Computed values

r²SCAN run on calcium ruthenium arsenide (CaRu2As2) (I4/mmm), antimony incorporated on the arsenic sublattice, 1 in every 10 substituted finished: lattice constant a = 4.207 Å, lattice constant c = 10.46 Å, mean distance from the doped site to its 5 nearest neighbours = 2.607 Å, change in volume per atom = 1.986 %
r²SCAN run on Pt-Al compound Pt2Al3 (P-3m1), vanadium incorporated on the aluminum sublattice (11-fold site), 1 in every 27 substituted finished: lattice constant a = 4.211 Å, lattice constant c = 5.204 Å, change in volume per atom = 0.269 %
r²SCAN run on barium silicide (BaSi2) (P6/mmm), gold incorporated on the silicon sublattice, 1 in every 24 substituted finished: lattice constant a = 4.126 Å, mean distance from the doped site to its 3 nearest neighbours = 2.435 Å
r²SCAN+D3(BJ) run on HfPt3Se6Te2 (P3m1) finished: lattice constant a = 3.809 Å, lattice constant c = 22.23 Å
r²SCAN run on Ni-Al-In compound Ni5Al2In (Cmmm) finished: lattice constant a = 6.908 Å, lattice constant b = 7.614 Å, lattice constant c = 3.730 Å, density = 7.826 g/cm³, mean distance to the nearest neighbour = 2.468 Å, mean distance from Al to its 12 nearest neighbours = 2.600 Å
r²SCAN run on CsCl-type IrAl, zinc incorporated on the iridium sublattice, 1 in every 16 substituted finished: lattice constant a = 2.996 Å, mean distance from the doped site to its 8 nearest neighbours = 2.597 Å, change in volume per atom = 0.263 %
GGA-PBEsol run on In-Sn-Bi compound In5Sn2Bi4 (P2/m) finished: lattice constant a = 8.342 Å, lattice constant b = 3.358 Å, lattice constant c = 10.97 Å
GGA-PBEsol run on SrSbS2I (P2_1/m) finished: lattice constant a = 7.327 Å, lattice constant b = 5.244 Å, lattice constant c = 8.796 Å, density = 4.092 g/cm³, mean distance to the nearest neighbour = 2.695 Å, β of the conventional cell = 106.0 °
r²SCAN run on calcium yttrium rhodium germanide (CaYRh4Ge4) (P4/mmm), scandium incorporated on the yttrium sublattice, 1 in every 4 substituted finished: lattice constant a = 4.119 Å, lattice constant c = 10.32 Å, mean distance from the doped site to its 16 nearest neighbours = 3.211 Å, change in volume per atom = -0.618 %
r²SCAN run on Ir-Cu-Zn compound Ir3CuZn4 (I4/mmm), lithium incorporated on the zinc sublattice, Li doping level: 12.5% finished: lattice constant a = 4.203 Å, lattice constant c = 11.92 Å, mean distance from the doped site to its 8 nearest neighbours = 2.563 Å, change in volume per atom = -1.121 %
r²SCAN run on Ti3Ru2Pt (P4/mmm) finished: lattice constant a = 3.126 Å, lattice constant c = 9.098 Å, density = 10.10 g/cm³, mean distance to the nearest neighbour = 2.664 Å, shortest distance between two atoms = 2.647 Å
r²SCAN run on Mg4Zn4S5Te3 (P3m1) finished: lattice constant a = 4.099 Å, lattice constant c = 27.06 Å